1. rutile TiO2 with 1 Al for Ti and 1 interstitial H in 8 formula units, lowest arrangement found, (110) film at +2% biaxial strain, space group P1, the ideal rutile cell's axes a ≤ b: r²SCAN+rVV10 (remark: not checked against measurements; undoped rutile TiO2 comes out much too soft; includes local shifts around the defects) polar displacement parallel to a averaged over titanium sites 0.045 Å, mean Ti polar displacement ⟨ub⟩ 0.044 Å, mean Ti polar displacement along the c axis 0.074 Å